Computed values

compound	symmetry	functional	max. atomic moment [μB]	magnetization [T]	ferromagnetic stabilization energy relative to the lowest competing magnetic order [meV per magnetic atom]
MgV3O4	#115	r²SCAN	2.11	0.00	-353